DFT results

GeSi₇ in P4̄m2 | GW (G0W0@PBE) | theoretical minimum vertical band gap 1.128 eV
Cu₂GaAlO₄ in Pnnm | HSEsol | theoretical minimum vertical band gap 3.071 eV
Hg2Zn5S6Se in R3m, -0.75% biaxial strain in the (0001) plane | PBE (remark: doubtful: the gap is so narrow that the bands may be crossed or inverted) | theoretical minimum vertical band gap 0.031 eV
Cd₂ZnCl₆ in P3̄m1, uniaxial [112̄0] strain of +1.5% | PBE | theoretical minimum vertical band gap 3.685 eV